{"compound": "Ti3AuH3", "space_group": "Pm-3n", "system": "neutral Ti antisite on the Au site (Ti_Au), 28-atom cell, chemical potentials of the pure elements", "method": "r2SCAN+SOC", "remark": "doubtful: it includes the strain energy of another functional's geometry", "formation energy [eV]": 1.9}